ordered Ba₂SiSe₃.₅S₀.₅ in Pm was studied in rev-vdW-DF2 (remark: doubtful: it includes the strain energy of another functional's geometry), where its enthalpy of formation equals -1.5 eV/atom.
Zn₂Be in I4/mmm was studied in LAK, where its enthalpy of formation equals 0.2 eV/atom.
Within PBEsol, CuAu₂Fe in P4/mmm is found to have an enthalpy of formation of 0.1 eV/atom.
Ga₃NiLa₄ in Pmm2 was studied in r²SCAN+rVV10, where its enthalpy of formation equals -0.6 eV/atom.
ordered Hg₀.₅Cd₀.₅Se₀.₅Te₀.₅ in I2₁2₁2₁ was studied in PET-OMAD-S (machine-learned potential), where its enthalpy of formation equals -0.3 eV/atom.
MgZrF₆ (magnesium fluorozirconate) in C2/m was studied in rev-vdW-DF2, where its enthalpy of formation equals -3.7 eV/atom.
Within HSE06, Cs3Li3Sb2 in R-3m is found to have an enthalpy of formation of -0.6 eV/atom.
Within HSE06, RuCuGaAl in F-43m is found to have an enthalpy of formation of -0.4 eV/atom.
Ga₃AlYSr in R3m was studied in vdW-DF2, where its enthalpy of formation equals -0.3 eV/atom.
Within r2SCAN, ordered Hf₀.₅Zr₀.₅Ta₀.₅Nb₂.₅S₆ in P1 is found to have an enthalpy of formation of -1.3 eV/atom.
Rh₃Ca₂Sb in R3̄m was studied in HSE06, where its enthalpy of formation equals -0.8 eV/atom.
Within PBEsol, B₂NP in Pmn2₁ is found to have an enthalpy of formation of -0.4 eV/atom.